Calculated properties

C18H16N4O2S (P1, No. 1) was studied in r2SCAN+rVV10 shifted to the HSE06 gap, where its RI at 589 nm (vibration direction 31° from b) equals 1.75, its 589 nm refractive index for polarization 42° off the c-axis equals 1.87 and its refractive index at 589 nm in a direction 29° from the a axis equals 1.97.
lithium silver magnesium chloride (LiAgMgCl4) (Imma, No. 74) was studied in r2SCAN shifted to the HSE06 gap, where its refractive index along the a axis at 589 nm equals 1.75, its b-axis refractive index at 589 nm equals 1.77 and its refractive index n_c at 589 nm equals 1.77.